With DFT (PBEsol), we obtain for the neutral hydrogen interstitial in triclinic AlBr4 (aluminum bromide) (P-1) (30-atom cell) a M_tot per cell of 1 Bohr magnetons and a largest atomic spin magnetic moment of 0.895 Bohr magnetons.

Calculations on a boron-on-silicon substitution in tetragonal MnCu2SiSe4 (I-42m) (1 in 4) with vdW-DF-cx yield a M_tot per cell of 19 Bohr magnetons and a largest atomic spin magnetic moment of 4.496 Bohr magnetons.

Calculations on a titanium-on-hafnium substitution (site 1 of 2) in monoclinic Hf2ZrVSe8 (hafnium zirconium vanadium selenide) (P2/m) (1 in 4) with HSEsol yield a M_tot per cell of 2.004 Bohr magnetons and a largest atomic spin magnetic moment of 1.506 Bohr magnetons.

Calculations on a cobalt-on-copper substitution in monoclinic ZnCu2SiS3Se (Cm) (1 in 8) with DFT (PBEsol) yield a M_tot per cell of 2 Bohr magnetons and a largest atomic spin magnetic moment of 1.534 Bohr magnetons.

With optB88-vdW, we obtain for a gallium-on-carbon substitution in rhombohedral MgNa2C2O6 (R-3) (1 in 8) a M_tot per cell of 1 Bohr magnetons and a largest atomic spin magnetic moment of 0.153 Bohr magnetons.

Calculations on a bismuth-on-cadmium substitution (next to 3 S and 1 Se) in triclinic Cd3MgS3Se (P1) (1 in 12) with AM05 (remark: doubtful: the moment doesn't fit the electron count, so bands are partly filled on this k-mesh) yield a M_tot per cell of 0.834 Bohr magnetons and a largest atomic spin magnetic moment of 0.173 Bohr magnetons.

Calculations on a manganese-on-niobium substitution in trigonal Nb2C (niobium carbide) (P-3m1) (1 in 18) with HSE06 hybrid DFT (remark: doubtful) yield a M_tot per cell of 3.114 Bohr magnetons.

With r2SCAN+rVV10, we obtain for a rhodium-on-iron substitution (site 2 of 2) in orthorhombic FeSi2 (1 in 8) a M_tot per cell of 1 Bohr magnetons and a largest atomic spin magnetic moment of 0.540 Bohr magnetons.

With DFT (PBEsol), we obtain for a neutral missing cesium atom in cubic perovskite CdCsCl3 (40-atom cell) (remark: doubtful) a M_tot per cell of 0.996 Bohr magnetons.

Calculations on a neutral missing arsenic atom (site 3 of 3) in orthorhombic Al7P2As5 (Imm2) (28-atom cell) with optB88-vdW yield a M_tot per cell of 0.954 Bohr magnetons and a largest atomic spin magnetic moment of 0.061 Bohr magnetons.

With EV93, we obtain for a silver-on-yttrium substitution in scheelite-type VYO4 (1 in 4) a M_tot per cell of 1.99 Bohr magnetons and a largest atomic spin magnetic moment of 0.597 Bohr magnetons.

Calculations on a neutral missing magnesium atom (site 2 of 3) in orthorhombic Mg3Cd3Zn2O8 (magnesium cadmium zinc oxide) (Amm2) (32-atom cell) with HSE06 hybrid DFT yield a M_tot per cell of 2 Bohr magnetons.

With DFT (PBEsol), we obtain for neutral antisite palladium on the scandium sublattice in tetragonal intermetallic ScCr2Pd9 (P4/mmm) (48-atom cell) (remark: not the ground state; doubtful) a M_tot per cell of 21.14 Bohr magnetons.

With vdW-DF, we obtain for a neutral Sc vacancy in Sr3Sc2Cu2O5Se2 (I4/mmm) (28-atom cell) (remark: doubtful: the moment doesn't fit the electron count, so bands are partly filled on this k-mesh) a M_tot per cell of 0.787 Bohr magnetons and a largest atomic spin magnetic moment of 0.336 Bohr magnetons.

With r2SCAN-L, we obtain for a neutral missing magnesium atom (5-fold site) in triclinic CuMg2TeO6 (P1) (30-atom cell) a M_tot per cell of 3 Bohr magnetons and a largest atomic spin magnetic moment of 0.835 Bohr magnetons.

Calculations on a lead-on-gallium substitution in tetragonal GaAgS2 (1 in 16) with r2SCAN meta-GGA yield a M_tot per cell of 1 Bohr magnetons and a largest atomic spin magnetic moment of 0.139 Bohr magnetons.